r²SCAN+D3(BJ) predicts that the point defect Te_Se (site 1 of 2) in 4H(b)-tantalum diselenide (substitution level 1/24) has a substitution energy of 0.9 eV.
r²SCAN+SOC gives Hf substituting for Ta in Ti3TaIn2 in P4/mmm (1 in 4) (remark: doubtful: it includes the strain energy of another functional's geometry) a substitution energy of 0.4 eV.
BEEF-vdW predicts that Bi substituting for Sb in Mg3Pd4Sb in R-3m (1 in 4) (remark: doubtful: it includes the strain energy of another functional's geometry) has a substitution energy of 0.7 eV.
DFT-r2SCAN gives the point defect Nb_Ti in Fe3TiC in Pm-3m (substitution level 1/8) a substitution energy of 0.8 eV.
SevenNet-l3i5 (machine-learned potential) gives the point defect Ti_Sn in strontium orthostannate in P42/ncm (substitution level 1/4) a substitution energy of -4.5 eV.
r²SCAN+D3(BJ)-ATM predicts that the point defect Cl_Se (site 2 of 2) in La4SbSe3 in Pmmm (substitution level 1/12) (remark: doubtful: it includes the strain energy of another functional's geometry) has a substitution energy of 0.9 eV.
vdW-DF-cx gives the point defect Pt_Al in chalcopyrite copper aluminum sulfide (substitution level 1/8) (remark: doubtful: it includes the strain energy of another functional's geometry) a substitution energy of 3.8 eV.
r²SCAN+D3(BJ)-ATM predicts that the point defect P_Ti in Ruddlesden–Popper Ti2Sr3O7 in I4/mmm (substitution level 1/8) has a substitution energy of 5.3 eV.
OFR2 predicts that the point defect Re_Mo (site 2 of 3) in Mo6VNb in P4/mmm (substitution level 1/24) (remark: doubtful: it includes the strain energy of another functional's geometry) has a substitution energy of -0.3 eV.
SCAN+rVV10 predicts that the point defect Co_Cr in CrNaSe2 in P-3m1 (substitution level 1/9) (remark: doubtful: it includes the strain energy of another functional's geometry) has a substitution energy of 1.6 eV.
DFT-PBEsol predicts that the point defect Ge_Ga (site 3 of 4) in Al5Ga5CdO16 in Cm (substitution level 1/5) (remark: doubtful) has a substitution energy of 2.2 eV.
DFT-HSE06 predicts that the point defect Si_Bi in Al2Bi2SrO7 in R32 (substitution level 1/8) has a substitution energy of -2.7 eV.